We ran r²SCAN+rVV10 on hydroxylated α-cristobalite SiO$_{2}$(101) with 4.9 single silanols per nm², after adsorption of 1.2 HCl per nm² (1.63 nm² cell) and found that its avg. Bader partial charge, added H on 1 O is 0.63 e and its d_H-O (avg.), added H bound to 1 O is 1.041 Å. We ran r²SCAN+rVV10 on initially bare Al(110), after adsorbing 6.7 F per nm² (0.90 nm² cell) (remark: a rebuilt layer, which a real surface needn't reach) and found that its avg. Bader partial charge, added F on 2 Al is -0.95 e and its d_F-Al (avg.), added F bound to 2 Al is 1.830 Å. When a rearranged form of amorphous Si3N4 with NH2 and NH, after replacing 0.9 NH2 per nm² by F (1.16 nm² cell) is calculated with r²SCAN+rVV10 (remark: one patch of a glass that a learned potential made), the avg. Bader partial charge, added F on 1 Si is -0.89 e and the d_F-Si (avg.), added F bound to 1 Si is 1.608 Å. We ran r²SCAN+rVV10 on initially bare rutile TiO2(110), after adsorbing 7.8 HF per nm² (1.15 nm² cell) (remark: a rebuilt layer, which a real surface needn't reach; sensitive to the slab's thickness) and found that its avg. Bader partial charge, added F on 1 Ti is -0.70 e and its d_F-Ti (avg.), added F bound to 1 Ti is 1.893 Å. We ran r²SCAN+rVV10 on initially bare Cu(110), after adsorbing 8.4 I per nm² (0.72 nm² cell) (remark: a rebuilt layer, which a real surface needn't reach) and found that its avg. Bader partial charge, added I on 2 Cu is -0.31 e and its d_I-Cu (avg.), added I bound to 2 Cu is 2.581 Å. We ran r²SCAN+rVV10 on the clean p(2×2)-reconstructed Ge(100) surface with asymmetric (buckled) dimers after uptake of 1.6 N atoms/nm² (1.28 nm² cell) (remark: a rebuilt layer, which a real surface needn't reach) and found that its Bader charge averaged over added nitrogen atoms that each bind 3 Ge and sit over 0.6 Å below one or more of those is -1.51 e and its mean N–Ge bond distance for added N coordinated to 3 Ge and lying more than 0.6 Å below at least one of them is 1.888 Å. When H-terminated Si(111) (one H per top Si atom) with 1.7 HCl per nm² adsorbed (1.15 nm² cell) is calculated with r²SCAN+rVV10 (remark: a rebuilt layer, which a real surface needn't reach), the avg. Bader partial charge, added H on 1 Si is -0.67 e and the d_H-Si (avg.), added H bound to 1 Si is 1.489 Å. When initially bare Si0.5Ge0.5(100), with buckled dimers (p(2×2)), after adsorbing 0.8 HCl per nm² (1.23 nm² cell) is calculated with r²SCAN+rVV10 (remark: one random arrangement of the alloy), the avg. Bader partial charge, added Cl on 1 Si is -0.78 e and the d_Cl-Si (avg.), added Cl bound to 1 Si is 2.079 Å.